r2SCAN predicts that calcium metagermanate perovskite in Pnma, #62 has a Young's modulus of a randomly oriented polycrystal of 291 GPa, a second-order elastic constant C11 of 347 GPa, a second-order elastic constant C12 of 126 GPa, a second-order elastic constant C13 of 114 GPa, a second-order elastic constant C33 of 345 GPa and a second-order elastic constant C44 of 131 GPa.